Calculated properties

MgNi2P (Pnma) by GGA-PBEsol => electronic DOS in a window of about ±0.4 eV centered on the Fermi energy 0.385 states/eV per atom
Nb₅P₆Ta (Imm2, no. 44), (010) slab, 5.0 Å film by GGA-PBE => E_vac − EF 4.53 eV